Within GGA-PBEsol, Mg2ZrO4 (Imma) is found to have a Voigt–Reuss–Hill shear modulus of 69.11 GPa, a modulus of elasticity (Hill average) of 178.1 GPa, a Poisson's ratio ν_H in the Hill approximation of 0.288, an aggregate compressional wave velocity V_P of 7.529 km/s and a S-wave velocity of the polycrystalline material of 4.107 km/s.

Within WC, ScIr2Ga (Fm-3m) (-2% biaxial strain in the (110) plane) is found to have a computed E_gap of 0.00 eV.

LiRb2Cs3Sb2 (R-3m) was studied in r2SCAN meta-GGA, where its mean atomic volume equals 44.3 Å³/atom.

MnBaAs (P4/nmm) (lattice parameters set to BaMnP values) was studied in HSEsol, where its N(E) within ~0.2 eV of E_F equals 0.207 states/eV per atom, its spin polarization near E_F equals -22.97 % and its maximum site-projected spin moment equals 4.148 Bohr magnetons.

MgZn2O3 (I4/mmm) (at 6 GPa) was studied in r2SCAN meta-GGA, where its mean atomic volume equals 9.3 Å³/atom.

Within LDA (VWN), LaLi2NaP2 (P-3m1) is found to have a m_h* (harmonic average over directions) of 0.476 m_0.

TiHfPb2Se6 (P-1) was studied in r²SCAN50, where its mean atomic volume equals 27.8 Å³/atom.

Na2GeBr2Cl2 (Cmmm) was studied in DFT-LDA, where its compression modulus equals 22 GPa.